Calculated properties

SnSi4C5 [P3m1], Ga substituting for Sn, 1 in 4; RPBE (remark: doubtful: it includes the strain energy of another functional's geometry); ΔE_sub -1.34 eV
BaZn2P2 [I4/mmm], As substituting for P, 1 in 10; PBEsol; ΔE_sub 0.11 eV
MoAlB [C2/c], Zn-for-Al substitution (Zn_Al), 1/10 substitution; PET-MAD-S 1.6 (machine-learned potential); ΔE_sub 0.41 eV
MgSnAs2 [R3m], In-for-Mg substitution (In_Mg), 1/7 substitution; PET-OMAD-S (machine-learned potential); ΔE_sub 0.23 eV
In2SeS [R3m], Sb substituting for S (site 1 of 2), 1 in 8; MACE-MPA-0+D3(BJ) (machine-learned potential); ΔE_sub 1.69 eV
GeSi3C3Sn [P3m1], In-for-Ge substitution (In_Ge), 1/4 substitution; PBEsol; ΔE_sub 0.12 eV
Ge3Si3N8 [P-6], S-for-N substitution (S_N) (next to 3 Si), 1/16 substitution; PBE+D2 (remark: doubtful: it includes the strain energy of another functional's geometry); ΔE_sub 4.65 eV
BaSrTi2O6 [P4mm], Pb-for-Sr substitution (Pb_Sr), 1/4 substitution; MACE-MPA-0 (machine-learned potential); ΔE_sub 4.15 eV
PbSn2SSe2 [P3m1], In-for-Pb substitution (In_Pb), 1/4 substitution; PET-OMat-S (machine-learned potential); ΔE_sub 0.33 eV
ThCu2Si2 [I4/mmm], Sr-for-Th substitution (Sr_Th), 1/5 substitution; PBEsol; ΔE_sub 0.87 eV
Ga3AlN4 [P3m1], O-for-N substitution (O_N) (site 3 of 4), 1/16 substitution; PBEsol (remark: doubtful); ΔE_sub -0.56 eV
HfTaN2 [P-6m2], Se-for-N substitution (Se_N), 1/18 substitution; PBEsol; ΔE_sub 5.83 eV
InGaSeTe [P-6m2], P-for-Te substitution (P_Te), 1/8 substitution; PET-OMat-S (machine-learned potential) (remark: doubtful: it includes the strain energy of another functional's geometry); ΔE_sub 0.87 eV
cinnabar-type HgTe, Zn-for-Hg substitution (Zn_Hg), 1/12 substitution; PET-OMAD-S (machine-learned potential); ΔE_sub -0.26 eV
AlIn2Ga2P5 [I-4m2], Ge-for-P substitution (Ge_P) (next to 4 In), 1/25 substitution; PBE; ΔE_sub 1.62 eV
TlScS2 [P63/mmc], Hg substituting for Sc, under +1% of biaxial strain in the (0001) plane, 1 in 8; LDA (remark: doubtful: it includes the strain energy of another functional's geometry); ΔE_sub 5.81 eV
MnNbO4 [Cmmm], Ru-for-Nb substitution (Ru_Nb), 1/6 substitution; WC (remark: doubtful: it includes the strain energy of another functional's geometry); ΔE_sub 4.77 eV
In4Sb3As [P3m1], Al substituting for In (site 4 of 4), 1 in 16; PBEsol; ΔE_sub -0.17 eV
Al4SbP3 [P-43m], Si substituting for Sb, 1 in 4; MACE-MPA-0 (machine-learned potential); ΔE_sub 0.34 eV
La2Sb [I4/mmm], Sn substituting for Sb, 1 in 10; r²SCAN (remark: doubtful: it includes the strain energy of another functional's geometry); ΔE_sub 1.04 eV
Zr3VN4 [P4/mmm], Mo-for-vanadium substitution (Mo_V), 1/4 substitution; PBE; ΔE_sub 1.47 eV
LiTi3S6 [P-3m1], Sn-for-Ti substitution (Sn_Ti) (site 2 of 2), 1/9 substitution; r2SCAN+rVV10 (remark: doubtful: it includes the strain energy of another functional's geometry); ΔE_sub 3.69 eV
WMo3N4 [P-3m1], Ti-for-W substitution (Ti_W), 1/4 substitution; r²SCAN; ΔE_sub -3.42 eV
TaNbMo4P6 [Cm], S-for-P substitution (S_P) (site 2 of 3), 1/12 substitution; r²SCAN; ΔE_sub 0.28 eV